Task: estimate the r²SCAN with spin-orbit coupling, self-consistent result for fct PtFe.
Answer: MAE per unit volume K in r2SCAN with self-consistent spin-orbit coupling 10.15 MJ/m³ and E_MCA per magnetic atom (self-consistent r2SCAN+SOC) 1.762 meV

Task: estimate the r²SCAN with spin-orbit coupling, self-consistent result for MnCr2VTe6 (space group R-3).
Answer: MAE per unit volume K in r2SCAN with self-consistent spin-orbit coupling 3.57 MJ/m³ and E_MCA per magnetic atom (self-consistent r2SCAN+SOC) 1.426 meV